First-principles data

cubic Sr3Y2Ge3O12 in Ia-3d; DFT (r2SCAN); highest polar longitudinal frequency 769 cm-1